DFT results

[PBE] Al₂CdTe₄ in Fd3̄m, cubic: volume = 30.1 Å³/atom
[rev-vdW-DF2] MoSSe in P3̄m1, trigonal: volume = 19.6 Å³/atom